Calculated properties

Q: What does r²SCAN give for an interstitial Bi in OSG (SiCOH) (a quarter of bridging linkages CH$_2$) (q = +1, ensemble mean over amorphous models, lowest-energy site in each) (remark: this method missed its lab check; the glass is a bond-switching model)?
A: The distance from Bi to its nearest neighbor is 2.17 Å.